{"formula": "elemental silicon-I", "case": "Fe_{i}–Zn_{Si} center, charge -1, spin 3/2, about C3v symmetry, nucleus: Si with 3 Si at 2.34 to 2.37 Å, 1 Zn at 2.42 Å and 1 Fe at 2.65 Å, 2.65 Å from the atom with the most spin, mean of 3 alike", "xc": "HSE06", "remark": "the isotropic part lacks core polarization", "principal ²⁹Si hyperfine value (smallest in size) [MHz]": -9.95, "principal ²⁹Si hyperfine value (middle in size) [MHz]": -10.4, "principal ²⁹Si hyperfine value (largest in size) [MHz]": -14.1}
{"formula": "4H-SiC", "sg": "P63mc", "case": "interstitial N next to interstitial O, 4H polytype, charge 0, spin 1/2, about Cs symmetry, nucleus: Si with 4 C at 1.84 to 1.89 Å, 2.67 Å from the atom with the most spin, mean of 2 alike", "xc": "HSE06", "remark": "this charge is never the stable one; the isotropic part lacks core polarization", "principal ²⁹Si hyperfine value (smallest in size) [MHz]": -72.1, "principal ²⁹Si hyperfine value (middle in size) [MHz]": -72.6, "principal ²⁹Si hyperfine value (largest in size) [MHz]": -120}
{"formula": "beta-trisilicon tetranitride", "case": "H_{i}–C_{N} center, charge -1, spin 1/2, on the N site with 3 Si at a mean 1.74 Å, about Cs symmetry, nucleus: Si with 4 N at 1.73 to 1.84 Å, with the most spin, mean of 2 alike", "xc": "HSE06", "remark": "this charge is never the stable one; the isotropic part lacks core polarization", "principal ²⁹Si hyperfine value (smallest in size) [MHz]": -29.9, "principal ²⁹Si hyperfine value (middle in size) [MHz]": -30.0, "principal ²⁹Si hyperfine value (largest in size) [MHz]": -91.7}
{"formula": "sinoite (disilicon dinitride oxide)", "case": "V_{Si}–O_{N} center, charge 0, spin 1/2, about C1 symmetry, nucleus: Si with 2 O at 1.66 to 1.78 Å and 3 N at 1.81 to 1.94 Å, part of the defect, 1.93 Å from the atom with the most spin", "xc": "HSE06", "remark": "the isotropic part lacks core polarization", "principal ²⁹Si hyperfine value (smallest in size) [MHz]": 9.02, "principal ²⁹Si hyperfine value (middle in size) [MHz]": 11.5, "principal ²⁹Si hyperfine value (largest in size) [MHz]": 12.6}
{"formula": "low quartz (silicon dioxide)", "case": "Pt_{Si}, charge 0, spin 1, about C2 symmetry, nucleus: Si with 4 O at 1.60 to 1.62 Å, 3.3 Å from the atom with the most spin, mean of 2 alike", "xc": "HSE06", "remark": "the isotropic part lacks core polarization", "principal ²⁹Si hyperfine value (smallest in size) [MHz]": 2.71, "principal ²⁹Si hyperfine value (middle in size) [MHz]": 3.85, "principal ²⁹Si hyperfine value (largest in size) [MHz]": 4.36}